DFT results

| Formula | Space group | Method | Longest distance from Ni to its first shell of neighbours [Å] |
|---|---|---|---|
| Ga5NiPdSr | Imm2, #44 | GGA-PBEsol | 2.539 |